When Ti5NiN in #123 is calculated with DFT (r2SCAN), the mass density is 5.32 g/cm^3, the E_coh per atom is 5.38 eV/atom and the total density of states (TDOS) at EF is 0.834 per eV per atom. When Zn3GeO5 in #2 is calculated with DFT (r2SCAN), the mass density is 4.85 g/cm^3, the E_compound − E_competing phases is 46 meV per atom and the E_coh per atom is 4.18 eV/atom. We ran r²SCAN+rVV10 on CuInGe2P4 in #113 and found that its mass density is 4.54 g/cm^3, its E_compound − E_competing phases is 37 meV per atom and its E_coh per atom is 3.79 eV/atom. We ran DFT (r2SCAN) on Ru3B in #182 and found that its mass density is 10.59 g/cm^3, its E_compound − E_competing phases is 348 meV per atom, its E_coh per atom is 6.10 eV/atom and its total density of states (TDOS) at EF is 1.16 per eV per atom. When ZnGa2GeN4 in #7 is calculated with DFT (r2SCAN), the mass density is 6.10 g/cm^3 and the E_coh per atom is 4.27 eV/atom. When Zn2SnSiN4 in #82 is calculated with r²SCAN+rVV10, the mass density is 5.93 g/cm^3, the E_compound − E_competing phases is 25 meV per atom and the E_coh per atom is 4.42 eV/atom. We ran DFT (r2SCAN) on ZrFe2Cu in I4/mmm and found that its mass density is 7.48 g/cm^3, its E_compound − E_competing phases is 198 meV per atom, its E_coh per atom is 4.70 eV/atom and its total density of states (TDOS) at EF is 0.51 per eV per atom. When In2WO5(O2) in #14 is calculated with r²SCAN+rVV10, the mass density is 7.46 g/cm^3, the E_compound − E_competing phases is 86 meV per atom and the E_coh per atom is 5.18 eV/atom. We ran r²SCAN+rVV10 on CrTeI in #156 and found that its mass density is 5.75 g/cm^3, its E_compound − E_competing phases is -2 meV per atom and its E_coh per atom is 3.11 eV/atom. We ran DFT (r2SCAN) on rhodium monoxide (RhO) in #166 and found that its mass density is 8.47 g/cm^3, its E_coh per atom is 4.78 eV/atom and its total density of states (TDOS) at EF is 0.669 per eV per atom. We ran DFT (r2SCAN) on Ga3SiB2O8(BO3) in #1 (NM calculation) and found that its mass density is 3.93 g/cm^3 and its E_coh per atom is 5.88 eV/atom. When Ru3AlSb4 in #10 (NM calculation) is calculated with r²SCAN+rVV10, the mass density is 8.79 g/cm^3, the E_coh per atom is 4.72 eV/atom and the total density of states (TDOS) at EF is 0.186 per eV per atom. We ran r²SCAN+U on Cu2HfF8 in #97 and found that its mass density is 5.44 g/cm^3 and its E_compound − E_competing phases is 39 meV per atom. We ran DFT (r2SCAN) on CaCuNiTe3 in #63 and found that its mass density is 6.37 g/cm^3, its E_compound − E_competing phases is 197 meV per atom, its E_coh per atom is 3.46 eV/atom and its total density of states (TDOS) at EF is 0.43 per eV per atom. We ran r²SCAN+rVV10 on Pb8O7S in #6 and found that its mass density is 9.15 g/cm^3, its E_compound − E_competing phases is 56 meV per atom and its E_coh per atom is 4.13 eV/atom. We ran DFT (r2SCAN) on Ti9N in #164 and found that its mass density is 4.65 g/cm^3, its E_compound − E_competing phases is 58 meV per atom, its E_coh per atom is 5.07 eV/atom and its total density of states (TDOS) at EF is 1.00 per eV per atom. We ran r²SCAN+rVV10 on Sn4As2Se in P-3m1 and found that its mass density is 6.64 g/cm^3, its E_compound − E_competing phases is 47 meV per atom, its E_coh per atom is 3.39 eV/atom and its total density of states (TDOS) at EF is 0.42 per eV per atom. We ran r²SCAN+rVV10 on AlSnTaO6 in #60 and found that its mass density is 7.35 g/cm^3, its E_compound − E_competing phases is 11 meV per atom and its E_coh per atom is 6.44 eV/atom. We ran r²SCAN+rVV10 on VBSeS3 in P-1 and found that its mass density is 3.32 g/cm^3, its E_compound − E_competing phases is 129 meV per atom and its E_coh per atom is 4.45 eV/atom. When boron subphosphide (B6P) in #166 is calculated with DFT (r2SCAN), the mass density is 2.61 g/cm^3, the E_compound − E_competing phases is -187 meV per atom and the E_coh per atom is 6.12 eV/atom. In experiments on it, the density is 2.599 g/cm³ (boron carbide type, 300 K, pycnometric). We ran r²SCAN+U on Ni2HfO5 in #58 and found that its mass density is 8.19 g/cm^3 and its E_compound − E_competing phases is 175 meV per atom. We ran r²SCAN+U+rVV10 on Cs3MnI6 in #14 and found that its mass density is 4.28 g/cm^3 and its E_compound − E_competing phases is 100 meV per atom. When strontium zinc oxide (SrZnO2) in #63 is calculated with r²SCAN+U, the mass density is 5.58 g/cm^3. When Cu3SiO5 in #36 is calculated with DFT (r2SCAN), the mass density is 4.60 g/cm^3, the E_compound − E_competing phases is 76 meV per atom and the E_coh per atom is 4.84 eV/atom. When In4C3H10SF12 in #8 is calculated with DFT (r2SCAN), the mass density is 3.58 g/cm^3 and the E_coh per atom is 3.88 eV/atom. We ran DFT (r2SCAN) on SrNbVO6 in P4/mmm and found that its mass density is 4.76 g/cm^3, its E_compound − E_competing phases is 146 meV per atom and its E_coh per atom is 6.17 eV/atom. We ran r²SCAN+rVV10 on ScSb3S6 in #123 and found that its mass density is 4.58 g/cm^3, its E_compound − E_competing phases is 290 meV per atom, its E_coh per atom is 3.61 eV/atom and its total density of states (TDOS) at EF is 0.20 per eV per atom. We ran DFT (r2SCAN) on Zn3O2 in #156 and found that its mass density is 5.56 g/cm^3, its E_compound − E_competing phases is 152 meV per atom, its E_coh per atom is 3.18 eV/atom and its total density of states (TDOS) at EF is 0.03 per eV per atom. When In2MoO3 in #143 is calculated with DFT (r2SCAN), the mass density is 6.80 g/cm^3, the E_compound − E_competing phases is 45 meV per atom, the E_coh per atom is 4.69 eV/atom and the total density of states (TDOS) at EF is 0.14 per eV per atom. We ran r²SCAN+U on Cu2OCl2 in Fddd and found that its mass density is 4.03 g/cm^3 and its E_compound − E_competing phases is 0 meV per atom. Measurements on it find a density of 4080 kg/m³. When NbO2 in Pnma is calculated with DFT (r2SCAN), the mass density is 5.46 g/cm^3, the E_coh per atom is 6.67 eV/atom and the total density of states (TDOS) at EF is 0.092 per eV per atom. In the lab, NbO2 (tetragonal, I41/a) shows a density of 5.9 g/cm³ (theoretical density) and a cohesive energy of 6.9272 eV per atom (0 K). When CuZnCoFeS4 in #113 is calculated with r²SCAN+rVV10, the mass density is 4.24 g/cm^3, the E_compound − E_competing phases is 33 meV per atom and the E_coh per atom is 4.11 eV/atom.